First-principles data

Task: estimate the r2SCAN+SOC result for Ge6SbSi9 [P1, no. 1] (middle pair) (remark: doubtful: it includes the strain energy of another functional's geometry).
Answer: defect–defect interaction energy (negative if attractive) 0.306 eV

Q: What does LDA give for Au19Cu14Pt2 [R-3, no. 148] (far pair) (remark: doubtful: it includes the strain energy of another functional's geometry)?
A: The defect–defect interaction energy (negative if attractive) is 0.240 eV.

Task: estimate the HSE06 result for Al4BaS6Se [P1, no. 1] (far pair) (remark: doubtful: the reference from which the result counts may be unsound).
Answer: defect–defect interaction energy (negative if attractive) -0.042 eV

Task: estimate the SCAN result for Ga9S3Se5Te [P31m, no. 157] (close pair) (remark: doubtful: it includes the strain energy of another functional's geometry).
Answer: defect–defect interaction energy (negative if attractive) 0.109 eV

Task: estimate the EAM (force field) result for Ag10Cu5Fe [I4mm, no. 107] (far pair).
Answer: defect–defect interaction energy (negative if attractive) -0.016 eV

Q: What does PBEsol give for As16Li18Se2Th9 [C2/m, no. 12] (middle pair) (remark: doubtful)?
A: The defect–defect interaction energy (negative if attractive) is 0.092 eV.

Q: What does SevenNet-l3i5 (machine-learned potential) give for CaPb7Se8 [Fmm2, no. 42] (close pair)?
A: The defect–defect interaction energy (negative if attractive) is -0.018 eV.

Q: What does r2SCAN give for Al3Co5Si6Zn [P31m, no. 157] (far pair) (remark: doubtful)?
A: The defect–defect interaction energy (negative if attractive) is 0.543 eV.